Computed values

Formula, Case, Theory, Remark, Result
"Cl2 adsorbed on hydroxylated wurtzite ZnO(10-10), with 3.0 terminal OH, 3.0 bridging OH and 3.0 H2O per nm²", "coverage 0.75 per nm², intact", rev-vdW-DF2//r2SCAN+rVV10, not checked against measurements, adsorption energy E_ads (negative = exothermic) -0.43 eV
CH3OH on CH2CHCH2/Mo(110) at a precoverage of 2.7 CH2CHCH2/nm², lateral cell area: 1.12 nm², rev-vdW-DF2, this method missed its lab check on clean surfaces, E_ads (negative if bound) -0.64 eV; shift in adsorption energy vs. the clean surface (positive if weaker) 0.20 eV
Si2H6 adsorbed on Sc/Si-terminated ScSi(010) (axes c < a < b), -, r2SCAN+rVV10//rev-vdW-DF2, the same calculation in rev-vdW-DF2 missed its lab check, E_ads (negative if bound) -1.93 eV; E_form using SiH4 gas and H2 gas as references -1.80 eV
"InMe3 adsorbed on fluorinated monoclinic HfO2(-111), with 18.3 F per nm²", "coverage 0.76 per nm², intact", HSE06-D3//r2SCAN+rVV10, "not checked against measurements; partly dissociated, with a bond stretched by over 18%; the surface is metastable, as it has a lower form; at best metastable, as a reacted form is lower in r2SCAN+rVV10; a bond of the surface opens", adsorption energy E_ads (negative = exothermic) -1.05 eV
adsorbed CF3 on bare Rh(111), "not dissociated, surface concentration 1.01E14 cm-2", rev-vdW-DF2, the same calculation in r2SCAN+rVV10 missed its lab check, adsorption energy E_ads (negative = exothermic) -2.29 eV
OH adsorbed on the clean α-Al2O3(0001) surface, "not dissociated, surface concentration 0.73E14 cm-2", RPBE-D3//r2SCAN+rVV10, not checked against measurements, adsorption energy E_ads (negative = exothermic) -2.20 eV
Si-terminated IrSi(011) slab (axes b < a < c) carrying adsorbed SiCl4, -, rev-vdW-DF2, this method missed its lab check, "E_ads (negative if bound) -0.44 eV; formation energy relative to HCl(g), SiH4(g) and H2(g) -3.59 eV"
"BuSH adsorbed on Si0.5Ge0.5(100)-(2×1), with one H on each dimer atom", "not dissociated, surface concentration 0.82E14 cm-2", ωB97M-V//r2SCAN+rVV10, not checked against measurements; one random arrangement of the alloy, adsorption energy E_ads (negative = exothermic) -0.49 eV
BH2OC(CH3)(CHC(CH3)(O)) adsorbed on Ru(10-11), -, rev-vdW-DF2, "this method missed its lab check; some starts fell apart, so it may be short-lived", "E_ads (negative if bound) -2.92 eV; E_f (vs. BH3(g), H2O(g), CH4(g), H2(g)) 0.64 eV"
InEt3 adsorbed on bare amorphous InGaZnO4, "not dissociated, surface concentration 0.86E14 cm-2", RPBE-D3//r2SCAN+rVV10, "not checked against measurements; one small patch, and a learned potential made the glass; at best metastable, as a reacted form is lower in r2SCAN+rVV10", adsorption energy E_ads (negative = exothermic) -1.64 eV
NH3 adsorbed on fluorinated rutile GeO2(110) with 5.6 terminal and 5.6 bridging F per nm², "not dissociated, surface concentration 0.93E14 cm-2", RPBE-D3//r2SCAN+rVV10, not checked against measurements; depends on the slab's thickness, adsorption energy E_ads (negative = exothermic) -0.33 eV
TiCp2Cl2 adsorbed on bare Cu(111), "not dissociated, surface concentration 1.14E14 cm-2", r2SCAN+rVV10, this method missed its lab check, adsorption energy E_ads (negative = exothermic) -1.56 eV